Formula	Space group	System	measured	Functional	Calculated largest eigenvalue gap in the neighborhood of the Fermi level [eV]	Calculated E_LUMO − E_HOMO [eV]
geikielite (MgTiO3)	R-3	Hf substituting for Ti, 25% Hf	undoped MgTiO3 (geikielite, R-3): band gap = 3.7 eV	LDA (VWN)	3.582	3.582